{"compound": "LiCoO2", "space_group": "P63mc", "system": "(11-20) surface, 5.7 Å film", "method": "WC", "remark": "doubtful: it includes the strain energy of another functional's geometry", "surface energy σ [J/m²]": 2.28}
{"compound": "AgCuAl2", "space_group": "P-6m2", "system": "(11-20) surface, 5.7 Å film", "method": "PBE", "remark": "doubtful: it includes the strain energy of another functional's geometry", "surface energy σ [J/m²]": 0.93}
{"compound": "orthorhombic MnNi2Ge2", "space_group": "Cmcm, No. 63", "system": "(001) face, 14.9 Å film", "method": "PET-OMat-S (machine-learned potential)", "surface energy σ [J/m²]": 0.83}
{"compound": "MgZnO2", "space_group": "Cm", "system": "(010) surface, 8.3 Å film", "method": "LDA", "surface energy σ [J/m²]": 1.63}
{"compound": "trigonal SnSi4C3Ge2", "space_group": "P3m1, No. 156", "system": "(11-20) face, 6.9 Å film", "method": "PBE+D3(BJ)", "remark": "doubtful: it includes the strain energy of another functional's geometry", "surface energy σ [J/m²]": 0.89}
{"compound": "Ti2AlN MAX phase", "system": "(11-20) face, 7.5 Å film", "method": "PET-OMat-S (machine-learned potential)", "surface energy σ [J/m²]": 2.20}
{"compound": "monoclinic BaSnS2", "space_group": "P2_1/c, No. 14", "system": "(010) face, 18.7 Å film", "method": "SevenNet-0 (machine-learned potential)", "surface energy σ [J/m²]": 0.14}
{"compound": "rhombohedral AlBAsSb", "space_group": "R3m, No. 160", "system": "(11-20) face, 7.8 Å film", "method": "SevenNet-0 (machine-learned potential)", "surface energy σ [J/m²]": 0.19}
{"compound": "tetragonal LaMn2Si2", "space_group": "I4/mmm, No. 139", "system": "(101) face, 11.1 Å film", "method": "BLYP", "remark": "doubtful: it includes the strain energy of another functional's geometry", "surface energy σ [J/m²]": 1.22}
{"compound": "tetragonal CaMnSi", "space_group": "P4/nmm, No. 129", "system": "(100) face, 9.8 Å film", "method": "RPBE", "remark": "doubtful: it includes the strain energy of another functional's geometry", "surface energy σ [J/m²]": 1.24}
{"compound": "monoclinic IrPd2NiGe2", "space_group": "P2_1/m, No. 11", "system": "(010) face, 5.7 Å film", "method": "rVV10", "remark": "doubtful: it includes the strain energy of another functional's geometry", "surface energy σ [J/m²]": 1.59}
{"compound": "α-MoSi2", "system": "(001) face, 3.9 Å film", "method": "PBE", "remark": "doubtful: it includes the strain energy of another functional's geometry", "surface energy σ [J/m²]": 2.31}
{"compound": "HfTiO4", "space_group": "I-4m2", "system": "(100) surface, 5.9 Å film", "method": "LDA+U", "remark": "doubtful: it includes the strain energy of another functional's geometry", "surface energy σ [J/m²]": 1.18}
{"compound": "rutile SnO2", "system": "(001) face, 4.8 Å film", "method": "LDA", "remark": "doubtful: it includes the strain energy of another functional's geometry", "surface energy σ [J/m²]": 2.40}
{"compound": "rock-salt RbBr", "space_group": "Fm-3m", "system": "(001) surface, 10.2 Å film", "method": "LDA (VWN)", "remark": "doubtful: it includes the strain energy of another functional's geometry", "surface energy σ [J/m²]": 0.15}
{"compound": "monoclinic ZrTiO4", "space_group": "Pc, No. 7", "system": "(010) face, 14.9 Å film", "method": "PBEsol", "surface energy σ [J/m²]": 1.15}
{"compound": "orthorhombic TiVO4", "space_group": "Cmmm, No. 65", "system": "(010) face, 13.2 Å film", "method": "PBE", "surface energy σ [J/m²]": 0.23}
{"compound": "cubic RbBH4", "space_group": "F-43m, No. 216", "system": "(001) face, 13.9 Å film", "method": "PBE", "surface energy σ [J/m²]": 0.09}
{"compound": "orthorhombic HfPtSi", "space_group": "Pnma, No. 62", "system": "(010) face, 7.7 Å film", "method": "PBE", "remark": "doubtful: it includes the strain energy of another functional's geometry", "surface energy σ [J/m²]": 2.36}
{"compound": "Mg5ZnO6", "space_group": "C2/m", "system": "(100) surface, 12.7 Å film", "method": "rigid-ion Morse (force field)", "surface energy σ [J/m²]": 1.10}
{"compound": "orthorhombic ZrTiGe2Si2", "space_group": "F222, No. 22", "system": "(110) face, 11.0 Å film", "method": "rev-vdW-DF2", "remark": "doubtful: it includes the strain energy of another functional's geometry", "surface energy σ [J/m²]": 1.95}
{"compound": "monoclinic GeSiN2O", "space_group": "P2_1, No. 4", "system": "(001) face, 19.2 Å film", "method": "r2SCAN+D3(BJ)-ATM", "surface energy σ [J/m²]": 1.80}
{"compound": "Co3Pd4", "space_group": "C2/m", "system": "(100) surface, 5.2 Å film", "method": "PBEsol", "remark": "doubtful: it includes the strain energy of another functional's geometry", "surface energy σ [J/m²]": 2.08}
{"compound": "rhombohedral ScGaMgO4", "space_group": "R3m, No. 160", "system": "(11-20) face, 5.0 Å film", "method": "revTPSS", "remark": "doubtful: it includes the strain energy of another functional's geometry", "surface energy σ [J/m²]": 1.34}
{"compound": "monoclinic GeSi2N4", "space_group": "P2_1/m, No. 11", "system": "(010) face, 4.4 Å film", "method": "PBE", "remark": "doubtful: it includes the strain energy of another functional's geometry", "surface energy σ [J/m²]": 2.56}
{"compound": "zinc-blende CuCl", "space_group": "F-43m", "system": "(110) surface, 7.7 Å film", "method": "PET-MAD-S 1.6+D3(BJ) (machine-learned potential)", "remark": "doubtful: the cells may differ in a second way, such as a distortion that only some of them made, so their differences needn't come from the stated change", "surface energy σ [J/m²]": 0.20}
{"compound": "α-cristobalite SiO2", "space_group": "P41212", "system": "(100) surface, 7.6 Å film", "observed": "SiO2 (amorphous): mean surface energy = 0.27 J/m² (surface enthalpy)", "method": "BKS (force field)", "surface energy σ [J/m²]": 1.82}
{"compound": "rhombohedral SrLi4CTe", "space_group": "R3m, No. 160", "system": "(11-20) face, 6.4 Å film", "method": "LDA", "remark": "doubtful: the cells may differ in a second way, such as a distortion that only some of them made, so their differences needn't come from the stated change", "surface energy σ [J/m²]": 0.67}
{"compound": "pyrite-type NiS2", "system": "(001) face, 5.5 Å film", "method": "LDA", "remark": "doubtful: it includes the strain energy of another functional's geometry", "surface energy σ [J/m²]": 0.54}
{"compound": "tetragonal Nb2WCrN2", "space_group": "P4mm, No. 99", "system": "(110) face, 8.7 Å film", "method": "PBE", "remark": "doubtful", "surface energy σ [J/m²]": 2.16}
{"compound": "rhombohedral ZnSnAsSb", "space_group": "R3m, No. 160", "system": "(11-20) face, 6.4 Å film", "method": "PBEsol", "surface energy σ [J/m²]": 0.56}
{"compound": "MnP-type PdSi", "system": "(100) face, 11.1 Å film", "method": "PBEsol", "surface energy σ [J/m²]": 1.81}